Simulation summary

trigonal HgCd2PoTe2 [P3m1], (11-20) slab / r2SCAN+rVV10 / specific surface energy: 0.3 J/m2
cubic CsSbCl3 [Pm-3m], (221) slab / r2SCAN+rVV10 / specific surface energy: 0.1 J/m2
tetragonal SrCaMn2Bi2H2 [P4mm], (102) slab / r²SCAN / specific surface energy: 0.5 J/m2
rhombohedral NaLiSn2Br3Cl3 [R3], (01-12) slab / r2SCAN+rVV10 / specific surface energy: 0.2 J/m2